[r2SCAN+rVV10] freestanding ZrO₂ membrane with (110) faces and 4 cation layers, derived from the centrosymmetric Pbcn polymorph, indexed on a 5.0 × 5.6 × 5.2 Å cell, with 3 H2O taken up on each face per 39 Å² cell (remark: not checked against measurements; the Pbcn crystal isn't quite a minimum; it may have no barrier to the lower form; only metastable): mean Bader charge of the cations in cation layer 1, counted inward from the surface and averaged over the two faces = 2.69 e, mean Bader charge of the cations in cation layer 2, counted inward from the surface and averaged over the two faces = 2.68 e
[r2SCAN+rVV10] substrate-free HfO₂ film 5 cation layers thick, cut parallel to the (-111) plane of the monoclinic P21/c crystal, with 1 H2O taken up on each face per 44 Å² cell (remark: not checked against measurements): mean Bader charge of the cations in cation layer 1, counted inward from the surface and averaged over the two faces = 2.65 e, mean Bader charge of the cations in cation layer 2, counted inward from the surface and averaged over the two faces = 2.66 e, mean Bader charge of the cations in cation layer 3, counted inward from the surface and averaged over the two faces = 2.65 e
[r2SCAN+rVV10] a free-standing (10-10) film of 6 cation layers cut from wurtzite (P63mc) ZnO, 2×1 cell, with 3 HF taken up on each face per 34 Å² cell (remark: not checked against measurements): mean Bader charge of the cations in cation layer 1, counted inward from the surface and averaged over the two faces = 1.34 e, mean Bader charge of the cations in cation layer 2, counted inward from the surface and averaged over the two faces = 1.27 e, mean Bader charge of the cations in cation layer 3, counted inward from the surface and averaged over the two faces = 1.27 e
[r2SCAN+rVV10] freestanding Hf₀.₅Zr₀.₅O₂ membrane with (100) faces and 6 cation layers, derived from the centrosymmetric Pbcn polymorph, indexed on a 4.9 × 5.7 × 5.2 Å cell, Hf and Zr in alternate planes, with 2 H2O taken up on each face per 30 Å² cell (remark: not checked against measurements): mean Bader charge of the cations in cation layer 1, counted inward from the surface and averaged over the two faces = 2.69 e, mean Bader charge of the cations in cation layer 2, counted inward from the surface and averaged over the two faces = 2.68 e, mean Bader charge of the cations in cation layer 3, counted inward from the surface and averaged over the two faces = 2.68 e
[r2SCAN+rVV10] substrate-free film of 8 cation layers cut parallel to (001) from crystalline GeO₂ of the α-PbO₂ structure type (Pbcn), indexed on a 4.3 × 5.3 × 4.8 Å cell, bare (remark: not checked against measurements): mean Bader charge of the cations in cation layer 1, counted inward from the surface and averaged over the two faces = 2.44 e, mean Bader charge of the cations in cation layer 2, counted inward from the surface and averaged over the two faces = 2.58 e, mean Bader charge of the cations in cation layer 3, counted inward from the surface and averaged over the two faces = 2.59 e, mean Bader charge of the cations in cation layer 4, counted inward from the surface and averaged over the two faces = 2.58 e
[r2SCAN+rVV10] substrate-free film of 4 cation layers cut parallel to (100) from crystalline SnO₂ of the α-PbO₂ structure type (Pbcn), indexed on a 4.7 × 5.7 × 5.2 Å cell, bare (remark: not checked against measurements): mean Bader charge of the cations in cation layer 1, counted inward from the surface and averaged over the two faces = 2.44 e, mean Bader charge of the cations in cation layer 2, counted inward from the surface and averaged over the two faces = 2.59 e
[r2SCAN+rVV10] freestanding corundum-type Al₂O₃ (α phase, R-3c) nanosheet with (10-10) faces and a thickness of 12 cation layers, indexed on a 4.8 × 4.8 × 13.0 Å cell, with 3 HF taken up on each face per 62 Å² cell (remark: not checked against measurements): mean Bader charge of the cations in cation layer 1, counted inward from the surface and averaged over the two faces = 2.51 e, mean Bader charge of the cations in cation layer 2, counted inward from the surface and averaged over the two faces = 2.52 e, mean Bader charge of the cations in cation layer 3, counted inward from the surface and averaged over the two faces = 2.52 e, mean Bader charge of the cations in cation layer 4, counted inward from the surface and averaged over the two faces = 2.52 e, mean Bader charge of the cations in cation layer 5, counted inward from the surface and averaged over the two faces = 2.52 e, mean Bader charge of the cations in cation layer 6, counted inward from the surface and averaged over the two faces = 2.52 e
[r2SCAN+rVV10] free-standing (0001) film of 12 cation layers cut from layered hexagonal (P63/mmc) AlN, indexed on a 3.3 × 3.3 × 4.1 Å cell, bare (remark: not checked against measurements): mean Bader charge of the cations in cation layer 1, counted inward from the surface and averaged over the two faces = 2.41 e, mean Bader charge of the cations in cation layer 2, counted inward from the surface and averaged over the two faces = 2.45 e, mean Bader charge of the cations in cation layer 3, counted inward from the surface and averaged over the two faces = 2.45 e, mean Bader charge of the cations in cation layer 4, counted inward from the surface and averaged over the two faces = 2.45 e, mean Bader charge of the cations in cation layer 5, counted inward from the surface and averaged over the two faces = 2.45 e, mean Bader charge of the cations in cation layer 6, counted inward from the surface and averaged over the two faces = 2.45 e
[r2SCAN+rVV10] free-standing (01-11) film of 6 cation layers cut from hexagonal (P-3m1) La2O3, indexed on a 3.9 × 3.9 × 6.1 Å cell, 2×1 cell, with 3 H2O taken up on each face per 55 Å² cell (remark: not checked against measurements): mean Bader charge of the cations in cation layer 1, counted inward from the surface and averaged over the two faces = 2.13 e, mean Bader charge of the cations in cation layer 2, counted inward from the surface and averaged over the two faces = 2.09 e, mean Bader charge of the cations in cation layer 3, counted inward from the surface and averaged over the two faces = 2.08 e
[r2SCAN+rVV10] self-supporting (110)-cut sheet of tetragonal anatase (I41/amd) TiO₂ made up of 10 layers of cations, bare (remark: not checked against measurements): mean Bader charge of the cations in cation layer 1, counted inward from the surface and averaged over the two faces = 2.21 e, mean Bader charge of the cations in cation layer 2, counted inward from the surface and averaged over the two faces = 2.28 e, mean Bader charge of the cations in cation layer 3, counted inward from the surface and averaged over the two faces = 2.35 e, mean Bader charge of the cations in cation layer 4, counted inward from the surface and averaged over the two faces = 2.35 e, mean Bader charge of the cations in cation layer 5, counted inward from the surface and averaged over the two faces = 2.35 e
[r2SCAN+rVV10] a free-standing (-201) film of 6 cation layers cut from β (C2/m) Ga2O3, indexed on a 12.2 × 3.0 × 5.8 Å cell, 2×1 cell, with 1 H2O taken up on each face per 45 Å² cell (remark: not checked against measurements): mean Bader charge of the cations in cation layer 1, counted inward from the surface and averaged over the two faces = 1.95 e, mean Bader charge of the cations in cation layer 2, counted inward from the surface and averaged over the two faces = 1.95 e, mean Bader charge of the cations in cation layer 3, counted inward from the surface and averaged over the two faces = 1.95 e